Compound & System & Method & Remark & Result \\
\hline
NEt3 adsorbed on amorphous SiO2 with 4.1 Si-CH3 per nm² & molecularly adsorbed at 0.69 per nm² & r²SCAN+rVV10 & not checked against measurements; one small patch, and a learned potential made the glass & adsorption energy (negative if bound) -0.66 eV \\
HCHO on unpassivated RuAl(110) & molecularly adsorbed at 1.00 per nm² & RPBE & the same calculation in r2SCAN+rVV10 missed its lab check & adsorption energy (negative if bound) -0.98 eV \\
SF$_{4}$ on β-Si$_{3}$N$_{4}$(0001) with surface coverages of 6.0 NH$_{2}$/nm² and 6.0 NH/nm² & molecularly adsorbed at 0.67 per nm² & RPBE-D3//r²SCAN+rVV10 & not checked against measurements & adsorption energy (negative if bound) -0.68 eV \\
CH$_{3}$CH$_{2}$CH$_{3}$ on W(110) & - & RPBE//rev-vdW-DF2 & the same calculation in rev-vdW-DF2 missed its lab check & adsorption energy (negative if bound) 0.24 eV; formation energy (against CH4(g) and H2(g)) 1.84 eV \\
AlMe3 adsorbed on bare Cu$_{2}$O(111) & molecularly adsorbed at 0.81 per nm² & RPBE-D3//r²SCAN+rVV10 & not checked against measurements; counts from the monomer, though the vapour can be largely dimers; at best metastable, as a reacted form is lower in r2SCAN+rVV10 & adsorption energy (negative if bound) -2.35 eV \\
cyclo-CH$_{2}$CH$_{2}$CH$_{2}$CHCH adsorption structure on Ru(10$\bar{1}$1) & - & r²SCAN+rVV10//rev-vdW-DF2 & the same calculation in rev-vdW-DF2 missed its lab check & adsorption energy (negative if bound) -2.09 eV; formation energy (against CH4(g) and H2(g)) 3.33 eV \\
CH$_{3}$I on the Si-terminated (10$\bar{1}$2) surface of NbSi$_{2}$ & - & RPBE//rev-vdW-DF2 & the same calculation in rev-vdW-DF2 missed its lab check & adsorption energy (negative if bound) -0.07 eV; formation energy (against CH4(g), HI(g) and H2(g)) 0.66 eV \\
acetic acid adsorbed on Si0.5Ge0.5(100)-(2×1), with one Cl on each dimer atom & molecularly adsorbed at 0.82 per nm² & rev-vdW-DF2//r²SCAN+rVV10 & not checked against measurements; one random arrangement of the alloy & adsorption energy (negative if bound) -0.38 eV \\
CF$_{2}$ on Si(100)-(2×1) bearing an OH–H pair on every dimer in the same-side (non-alternating) arrangement along the row & molecularly adsorbed at 0.85 per nm² & HSE06-D3//r²SCAN+rVV10 & not checked against measurements; at best metastable, as a reacted form is lower in r2SCAN+rVV10 & adsorption energy (negative if bound) -0.40 eV \\
SiI3N(C(CH3)(NCH3))(CH3) adsorbed on Ru/Si-terminated CsCl-type RuSi(110) & - & optB88-vdW//rev-vdW-DF2 & the same calculation in rev-vdW-DF2 missed its lab check; a lower, chelated state may have been missed & adsorption energy (negative if bound) -1.22 eV; formation energy (against CH4(g), NH3(g), SiH4(g), HI(g) and H2(g)) 0.48 eV \\
SiH3(NMe2) adsorbed on hydroxylated monoclinic HfO2(-111), with 2.3 terminal OH, 2.3 bridging OH and 2.3 H2O per nm² & molecularly adsorbed at 0.76 per nm² & RPBE-D3//r²SCAN+rVV10 & not checked against measurements & adsorption energy (negative if bound) -0.55 eV \\
HfCl$_{4}$ adsorbed on H-terminated 4H-SiC(000$\bar{1}$), with one H on each top C atom & molecularly adsorbed at 1.02 per nm² & ωB97M-V//r²SCAN+rVV10 & not checked against measurements & adsorption energy (negative if bound) -0.47 eV \\
B2H6 adsorbed on bare Ni(111) & coverage 1.20 per nm², intact & r²SCAN+rVV10 & this method missed its lab check; at best metastable, as a reacted form is lower in r2SCAN+rVV10 & adsorption energy (negative if bound) -1.07 eV \\
(2,4-dimethylpentadienyl)(ethylcyclopentadienyl)ruthenium adsorbed on bare Cu(111) & coverage 0.67 per nm², intact & rev-vdW-DF2 & the same calculation in r2SCAN+rVV10 missed its lab check & adsorption energy (negative if bound) -0.88 eV \\
SiI$_{3}$CH$_{2}$CHCH$_{2}$ adsorbed on Ni-terminated δ-Ni$_{2}$Si(100) (axes b < a < c) & - & RPBE//rev-vdW-DF2 & the same calculation in rev-vdW-DF2 missed its lab check; some starts fell apart, so it may be short-lived & adsorption energy (negative if bound) -0.75 eV; formation energy (against CH4(g), SiH4(g), HI(g) and H2(g)) 0.73 eV \\
Al(iBu)3 adsorbed on hydroxylated α-Al2O3(0001), with 15.3 bridging OH per nm² & coverage 0.73 per nm², intact & r²SCAN+rVV10 & not checked against measurements & adsorption energy (negative if bound) -1.84 eV \\
cyclo[C(CHCH3)CHCHCHCH] adsorbed on Ir(111) precovered with 5.8 O per nm² & 1.03 nm² cell & optB88-vdW//rev-vdW-DF2 & the same calculation in rev-vdW-DF2 missed its lab check on clean surfaces & adsorption energy (negative if bound) -2.98 eV; change in adsorption energy from the clean surface (positive if weaker) 0.50 eV \\
SiO adsorbed on Mo(110) precovered with 10.7 O per nm² & 1.12 nm² cell & r²SCAN+rVV10//rev-vdW-DF2 & the same calculation in rev-vdW-DF2 missed its lab check on clean surfaces; the layer has a lower arrangement that the search missed & adsorption energy (negative if bound) -3.17 eV; change in adsorption energy from the clean surface (positive if weaker) 0.63 eV \\
CH$_{4}$ on the Si-terminated (110) surface of Mo$_{5}$Si$_{3}$ & - & r²SCAN+rVV10//rev-vdW-DF2 & the same calculation in rev-vdW-DF2 missed its lab check & adsorption energy (negative if bound) -0.16 eV \\
HBr adsorption on fluorinated β-Ga$_{2}$O$_{3}$(010) (2.9 F_t and 8.7 F_br per nm²) & molecularly adsorbed at 0.73 per nm² & r²SCAN+rVV10 & not checked against measurements; the surface is metastable, as it has a lower form; at best metastable, as a reacted form is lower in r2SCAN+rVV10 & adsorption energy (negative if bound) -0.74 eV \\
BMe3 adsorbed on a free monolayer of MoS2 & molecularly adsorbed at 0.72 per nm² & RPBE-D3//r²SCAN+rVV10 & not checked against measurements & adsorption energy (negative if bound) -0.40 eV \\
CF$_{2}$ on unpassivated AlN(10$\bar{1}$0) & molecularly adsorbed at 1.08 per nm² & ωB97M-V//r²SCAN+rVV10 & not checked against measurements; at best metastable, as a reacted form is lower in r2SCAN+rVV10 & adsorption energy (negative if bound) -2.53 eV \\
CH$_{3}$Cl/IrAl(110) with mixed Al/Ir termination & - & optB88-vdW//rev-vdW-DF2 & the same calculation in rev-vdW-DF2 missed its lab check & adsorption energy (negative if bound) -0.43 eV; formation energy (against CH4(g), HCl(g) and H2(g)) 0.40 eV \\
cyclo[CH2CH2CH2CHCH] adsorbed on Ni/Si-terminated NiSi(111) & - & optB88-vdW//rev-vdW-DF2 & the same calculation in rev-vdW-DF2 missed its lab check & adsorption energy (negative if bound) -1.75 eV; formation energy (against CH4(g) and H2(g)) 3.05 eV \\
GaMe3 adsorbed on fluorinated rutile TiO2(110), with 5.2 terminal F and 5.2 bridging F per nm² & molecularly adsorbed at 0.87 per nm² & r²SCAN+rVV10 & not checked against measurements; the gap nearly closes, so it's sensitive to the cell and method; depends on the slab's thickness; the surface is metastable, as it has a lower form; at best metastable, as a reacted form is lower in r2SCAN+rVV10 & adsorption energy (negative if bound) -0.41 eV \\
SiF3N(CH3)2 adsorbed on Si-terminated HfSi(210) (axes b < c < a) & - & RPBE//rev-vdW-DF2 & the same calculation in rev-vdW-DF2 missed its lab check & adsorption energy (negative if bound) 0.16 eV; formation energy (against CH4(g), NH3(g), SiH4(g), HF(g) and H2(g)) -1.48 eV \\
CH$_{3}$I/RhAl(110) with mixed Al/Rh termination & - & optB88-vdW//rev-vdW-DF2 & the same calculation in rev-vdW-DF2 missed its lab check & adsorption energy (negative if bound) -0.92 eV; formation energy (against CH4(g), HI(g) and H2(g)) -0.28 eV \\
SiCl3OH adsorbed on Mo/Si-terminated tetragonal MoSi2(110) & - & RPBE//rev-vdW-DF2 & the same calculation in rev-vdW-DF2 missed its lab check & adsorption energy (negative if bound) -0.30 eV; formation energy (against H2O(g), SiH4(g), HCl(g) and H2(g)) -3.13 eV \\
C$_{2}$H$_{6}$/TiN(100) with mixed N/Ti termination & - & rev-vdW-DF2 & this method missed its lab check & adsorption energy (negative if bound) -0.26 eV; formation energy (against CH4(g) and H2(g)) 0.46 eV \\
Si-terminated C49-TiSi$_{2}$(021) slab (cell edges a < c < b) with adsorbed SiF$_{3}$CH$_{3}$ & - & optB88-vdW//rev-vdW-DF2 & the same calculation in rev-vdW-DF2 missed its lab check & adsorption energy (negative if bound) -0.36 eV; formation energy (against CH4(g), SiH4(g), HF(g) and H2(g)) -4.39 eV \\
CoI$_{2}$/CoSi(100) with mixed Co/Si termination & - & RPBE//rev-vdW-DF2 & the same calculation in rev-vdW-DF2 missed its lab check & adsorption energy (negative if bound) -2.97 eV; formation energy (against Co(s), HI(g) and H2(g)) -2.48 eV \\
SiCl$_{2}$F$_{2}$ on the Si-terminated (10$\bar{1}$2) surface of TaSi$_{2}$ & - & rev-vdW-DF2 & this method missed its lab check & adsorption energy (negative if bound) -0.33 eV; formation energy (against HF(g), SiH4(g), HCl(g) and H2(g)) -4.46 eV \\